First-principles data

RaMnP2O7 (space group P-1) by r2SCAN+U => modulus of the Mn atomic spin moment with SO coupling 4.18 Bohr magnetons
Gd2H2I3Cl (space group P3m1) by r2SCAN+rVV10 => modulus of the Gd atomic spin moment with SO coupling 6.85 Bohr magnetons
Li2NiW2O8 (lithium nickel tungsten oxide) (space group P-1) by r2SCAN+U => modulus of the Ni atomic spin moment with SO coupling 1.71 Bohr magnetons
intermetallic Ir2CoGa (space group P4/mmm) by r2SCAN => modulus of the Ir atomic spin moment with SO coupling 0.43 Bohr magnetons, modulus of the Co atomic spin moment with SO coupling 2.24 Bohr magnetons, net spin moment with SOC 3.04 μB per formula unit
YbPS4 (space group I4_1/acd) by r2SCAN => modulus of the Yb atomic spin moment with SO coupling 0.57 Bohr magnetons
NiOTe (space group P4/nmm) by r2SCAN => modulus of the Ni atomic spin moment with SO coupling 1.37 Bohr magnetons
FrMnSe2 (francium manganese selenide) (space group C2/c) by r2SCAN+rVV10 => modulus of the Mn atomic spin moment with SO coupling 3.50 Bohr magnetons
intermetallic Hf2VPd9 (space group P4/mmm) by r2SCAN => modulus of the V atomic spin moment with SO coupling 1.86 Bohr magnetons, net spin moment with SOC 1.80 μB per formula unit